Simulation summary

Crystal & Space group & System & Theory & Remark & Result \\
\hline
tetragonal Ba2Au3In4Ga & #115 & -1% biaxial strain in the (100) plane & DFT (PBEsol) & - & density of states within about 0.2 eV of the Fermi level 0.519 states/eV per atom; mean in-plane stress, positive in tension -1.060 GPa \\
trigonal Co3NiAl4 & #156 & - & rVV10 & - & density of states within about 0.2 eV of the Fermi level 0.915 states/eV per atom; spin polarisation near the Fermi level -39.82 %; shear modulus (Hill average) 46.29 GPa; Young's modulus (Hill average) 123.9 GPa; elastic constant C11 198.1 GPa; elastic constant C12 96.79 GPa \\
hexagonal V4ZnSnC2 & #187 & - & DFT (PBEsol) & - & density of states within about 0.2 eV of the Fermi level 0.656 states/eV per atom \\
cubic RhPtAgAl & #216 & at 5 GPa & TM & - & density of states within about 0.2 eV of the Fermi level 0.596 states/eV per atom; mean Fermi velocity 4.353 10⁵ m/s \\
orthorhombic Ti3TaCN & #38 & - & DFT (PBEsol) & - & density of states within about 0.2 eV of the Fermi level 0.441 states/eV per atom \\
Ti3Al & Pm-3n & - & DFT (LDA) & doubtful & density of states within about 0.2 eV of the Fermi level 1.292 states/eV per atom \\
hexagonal Zr2Pt2GaAl & #187 & - & DFT (r2SCAN) & - & density of states within about 0.2 eV of the Fermi level 0.572 states/eV per atom \\
1T''-VTe2 & C2/m & - & BEEF-vdW & - & density of states within about 0.2 eV of the Fermi level 0.611 states/eV per atom \\